First-principles data

Au2GeSb (space group R-3m, no. 166); r²SCAN; CIELAB lightness 91; a* value 1; CIELAB b* -1; colour coordinate C* (CIELAB) 1
MgRh3 (space group I4/mmm, no. 139); r²SCAN; CIELAB lightness 85; a* value 2; CIELAB b* 0.00; colour coordinate C* (CIELAB) 2
YZn (space group Cmcm); r²SCAN; CIELAB lightness 80; a* value -4; CIELAB b* 19; colour coordinate C* (CIELAB) 19
NiAlAs (space group F-43m, no. 216); r²SCAN; CIELAB lightness 73; a* value 3; CIELAB b* -6; colour coordinate C* (CIELAB) 6
TiVB4 (space group P6/mmm, no. 191); r²SCAN; CIELAB lightness 77; a* value -1; CIELAB b* 1; colour coordinate C* (CIELAB) 1
YPtCuIn (space group F-43m, no. 216); r²SCAN; CIELAB lightness 80; a* value -2; CIELAB b* 30; colour coordinate C* (CIELAB) 30
Y3Ni2In4 (space group P-6, no. 174); r²SCAN; CIELAB lightness 79; a* value 0.00; CIELAB b* 4; colour coordinate C* (CIELAB) 4
TiRhAu2 (space group P4/nmm, no. 129); r²SCAN; CIELAB lightness 79; a* value 1; CIELAB b* -5; colour coordinate C* (CIELAB) 5